DFT results

Calculations on hexagonal CoSn8 [P-62m] with r2SCAN+rVV10 yield a ρ_calc of 7.53 g/cm^3, a signed distance to the hull of all other phases (positive above) of 128 meV per atom, an E_coh per atom of 3.51 eV per atom and an electronic density of states at the Fermi level N(EF) of 0.53 per eV per atom.
Calculations on orthorhombic Cd2S3Zn [Imm2] with r2SCAN yield a ρ_calc of 4.60 g/cm^3, a signed distance to the hull of all other phases (positive above) of 12 meV per atom and an E_coh per atom of 2.92 eV per atom.
Calculations on monoclinic C6H12O [Pc] with r2SCAN+rVV10 yield a ρ_calc of 1.18 g/cm^3, a signed distance to the hull of all other phases (positive above) of 66 meV per atom and an E_coh per atom of 4.33 eV per atom.
Calculations on orthorhombic K2Pd3S4 [Fddd] with r2SCAN+rVV10 yield a ρ_calc of 4.27 g/cm^3, a signed distance to the hull of all other phases (positive above) of -13 meV per atom and an E_coh per atom of 3.87 eV per atom.
With r2SCAN+rVV10, we obtain for Sn6SiO8 [F-43m] a ρ_calc of 5.30 g/cm^3, a signed distance to the hull of all other phases (positive above) of 67 meV per atom and an E_coh per atom of 4.94 eV per atom.
With r2SCAN, we obtain for orthorhombic O4SrTl2 [Pnma] a ρ_calc of 9.14 g/cm^3, a signed distance to the hull of all other phases (positive above) of -32 meV per atom and an E_coh per atom of 3.94 eV per atom.
With r2SCAN, we obtain for monoclinic Ca3Hf4O12Sr [Pm] a ρ_calc of 7.14 g/cm^3, a signed distance to the hull of all other phases (positive above) of 8 meV per atom and an E_coh per atom of 7.02 eV per atom.
With r2SCAN+rVV10, we obtain for tetragonal CuGaTe4Zn2 [I-42m] a ρ_calc of 5.85 g/cm^3, a signed distance to the hull of all other phases (positive above) of 5 meV per atom and an E_coh per atom of 2.99 eV per atom.